First-principles data

According to r2SCAN meta-GGA, V5Ga4 [I4/mmm] has a principal component of the electric field gradient at the gallium site of -4.00 ×10²¹ V/m², a Ga quadrupolar asymmetry parameter η_Q of 0.64, an absolute value of eQV_zz/h at the gallium nucleus of 16.5 MHz and a highest NQR transition frequency for Ga of 8.80 MHz.

According to r2SCAN meta-GGA, ordered TaGa0.5Al0.5 [Cmcm] has a principal component of the electric field gradient at the tantalum site of 15.6 ×10²¹ V/m², a Ta quadrupolar asymmetry parameter η_Q of 0.13, an absolute value of eQV_zz/h at the tantalum nucleus of 1192 MHz, a highest NQR transition frequency for Ta of 255 MHz, a principal component of the electric field gradient at the gallium site of 6.40 ×10²¹ V/m² and a Ga quadrupolar asymmetry parameter η_Q of 0.70.

At the r2SCAN meta-GGA level, Ca2RhHfO6 [P21/c] shows a principal component of the electric field gradient at the hafnium site of 6.75 ×10²¹ V/m², a Hf quadrupolar asymmetry parameter η_Q of 0.94, an absolute value of eQV_zz/h at the hafnium nucleus of 550 MHz and a highest NQR transition frequency for Hf of 107 MHz.

According to r2SCAN+rVV10, C2H8CaN8O6 [C2/c] has a principal component of the electric field gradient at the calcium site of -1.35 ×10²¹ V/m², a Ca quadrupolar asymmetry parameter η_Q of 0.25, an absolute value of eQV_zz/h at the calcium nucleus of 1.33 MHz, a highest NQR transition frequency for Ca of 0.284 MHz, a principal component of the electric field gradient at the carbon site of 1.48 ×10²¹ V/m² and a C quadrupolar asymmetry parameter η_Q of 0.36.